At the DD-RSH-CAM with spin-orbit coupling level, InVO4 [#12] shows a calculated VBM–CBM gap of 3.71 eV.
At the HSE06+D3 level, (C2N2)(Cl2) [#166] shows a calculated VBM–CBM gap of 4.75 eV.